Computed values

r²SCAN predicts that C15 ZrCr2 has a DOS near EF (about ±0.2 eV) of 0.615 states/eV per atom. DFT-LDA gives Pt4Au3 (#146) (on the lattice of Pt4Cu3) a DOS near EF (about ±0.2 eV) of 0.795 states/eV per atom. MACE-MPA-0 (machine-learned potential) predicts that PdNi6Ge4 (#156) (remark: without LO-TO splitting) has a highest-frequency Γ mode without LO–TO splitting of 278 cm-1. rev-vdW-DF2 predicts that SnPt3S8 (#12) has a formation enthalpy of -0.50 eV atom⁻¹.